DFT results

PBEsol gives CaSrBiAsO6 (space group R3) a ΘD (elastic) of 410.6 K. PET-OMAD-S (machine-learned potential) predicts that orthorhombic ordered Sn0.5Ge0.25Si0.25 (space group I2_12_12_1) has a ΘD (elastic) of 245.3 K. PBEsol predicts that ZnAlPS (space group R3m) has a ΘD (elastic) of 432.7 K. PBEsol predicts that tetragonal ZrNbCO (space group P4/mmm) has a ΘD (elastic) of 622.8 K. PBEsol gives rhombohedral SrCaAsBr (space group R3m) a ΘD (elastic) of 234.4 K. PBEsol predicts that tetragonal YTeCl (space group P4/nmm) has a ΘD (elastic) of 284.2 K. PBEsol gives rhombohedral Hf2CGe (space group R3m) a ΘD (elastic) of 391.8 K. r²SCAN gives cubic Ba2AlBiO6 (space group Fm-3m) a ΘD (elastic) of 490.5 K. PBEsol gives tetragonal Rb4TeHI (space group I4mm) a ΘD (elastic) of 131.8 K. PBEsol gives tetragonal BaSr3Sn4O12 (space group P4/mmm) a ΘD (elastic) of 527.3 K. PBEsol predicts that orthorhombic Nb2Ni3 (space group Immm) has a ΘD (elastic) of 398.8 K. optB88-vdW predicts that tetragonal RuPtAl2 (space group P4/mmm) has a ΘD (elastic) of 435.4 K.